DFT results

W5Si3 (I4/mcm), (111) surface | DFT-r2SCAN | surface energy σ: 2.6 J/m2